With r²SCAN, we obtain for CuCoPtS4 (space group Imma) an average self-force constant of Cu of 74 N/m, an average self-force constant of Co of 252 N/m, an average self-force constant of Pt of 361 N/m and an average self-force constant of S of 195 N/m.